DFT results

r²SCAN predicts that the 193Ir Mössbauer resonance in Ca$_{4}$IrIn (C2/c) has an isomer shift against Ir metal (Ir) of 1.67 mm/s. r²SCAN predicts that ThCuSi (P-6m2) has an electrons per atom (filled shells, Si 3p) of 3.1 and a band centre from the Fermi level (filled shells, Si 3p) of -2.58 eV. r²SCAN gives Sc5Cu2Te (I4/mcm) an interband ε2 (3 eV) of 8.3 and an interband ε2 (5 eV) of 6.0. r2SCAN+rVV10 shifted to the HSE06 gap predicts that AgAs$_{15}$ (P$\bar{1}$) has a calculated onset above band gap of 0.38 eV, an onset of direct absorption at 10 per μm of 1.77 eV, a direct absorption at 589 nm of 23 per μm and an efficiency of an ideal solar cell 0.5 μm thick by direct absorption of 21.5 %.